Computed values

| Formula | Theory | Remark | Result |
|---|---|---|---|
| Hf2Te(001) [C2/m] on Ba2NF(01-12) [R-3m] | r2SCAN+rVV10 with HSE06 band edges | this method failed a lab check: a barrier's change between two metals on one substrate | φ_Bn 1.41 eV; φ_Bp 0.42 eV |
| amorphous Sm0.7Si0.3O1.65 on 4H-SiC | r2SCAN with hybrid band edges | a learned potential made the glass; this method failed a lab check: barrier for electrons; 4f levels left out | CBO (Sm0.7Si0.3O1.65 − 4H-SiC) 0.65 eV |
| GaP(110) contacted by Sm | r2SCAN with HSE06 band edges | this method failed a lab check: a barrier's change between two contacts on one III–V crystal; this method failed a lab check: a barrier's change between two nitrides or other such compounds on Si or Ge; 4f levels left out | φ_Bn 1.04 eV; φ_Bp 1.19 eV |
| Pnma IrSi(101) on R-3c LaAlO3(11-20) | r2SCAN+rVV10 with HSE06 band edges | this method failed a lab check: a barrier's change between two metals on one substrate | φ_Bn 1.14 eV; φ_Bp 4.10 eV |
| MoP(10-11) [P-6m2] on Cu2HgSiSe4(110) [Pmn21] | r2SCAN+rVV10 with HSE06 band edges | this method failed a lab check: a barrier's change between two metals on one substrate | φ_Bn -0.02 eV; φ_Bp 1.06 eV |
| TiAlN2(001) [P4/mmm] [rock salt (100)] on GeTe(100) [Fm-3m] | r2SCAN+rVV10 with HSE06 band edges | this method failed a lab check: a barrier's change between two metals on one substrate | φ_Bn -0.07 eV; φ_Bp 0.35 eV |
| AlGaN2(10-10) contacted by Ni2P | r2SCAN with HSE06 band edges | this method failed its lab check | φ_Bn 1.67 eV; φ_Bp 2.52 eV |
| Cu(111) [Fm-3m] on RbErS2(0001) [R-3m] | r2SCAN+rVV10 with HSE06 band edges | this method failed a lab check: a barrier's change between two metals on one substrate; 4f levels left out | φ_Bn 2.88 eV; φ_Bp 0.29 eV |
| HfIr3(100) [Pm-3m] on Ag2ZnSnS4(001) [I-42m] | r2SCAN+rVV10 with HSE06 band edges | this method failed a lab check: a barrier's change between two metals on one substrate | φ_Bn -0.01 eV; φ_Bp 1.34 eV |
| MoO2(100) [P42/mnm] on Na2S(110) [Fm-3m] | r2SCAN+rVV10 with HSE06 band edges | this method failed a lab check: a barrier's change between two metals on one substrate | φ_Bn 2.02 eV; φ_Bp 1.57 eV |
| c-BN(110) contacted by LaRh2 | r2SCAN with HSE06 band edges | this method failed its lab check | φ_Bn 2.24 eV; φ_Bp 3.54 eV |
| Si(111) contacted by RuGa | r2SCAN with HSE06 band edges | this method failed its lab check | φ_Bn 0.62 eV; φ_Bp 0.50 eV |
| Li2O(110) (antifluorite structure) covered by NiAl(110) | r2SCAN+rVV10 with HSE06 band edges | - | φ_Bn 3.28 eV |
| WP2(111) [Cmc21] on RbLaS2(0001) [R-3m] | r2SCAN+rVV10 with HSE06 band edges | this method failed a lab check: a barrier's change between two metals on one substrate | φ_Bn 3.07 eV; φ_Bp 0.36 eV |
| Mo3Si(110) [Pm-3n] on Lu2O3(110) [Ia-3] | r2SCAN+rVV10 with HSE06 band edges | this method failed a lab check: a barrier's change between two metals on one substrate | φ_Bn 1.63 eV; φ_Bp 4.09 eV |
| TiTc(110) [Pm-3m] on Si(110) [Fd-3m] | r2SCAN+rVV10 with HSE06 band edges | this method failed a lab check: a barrier's change between two metals on one substrate | φ_Bn 0.55 eV; φ_Bp 0.56 eV |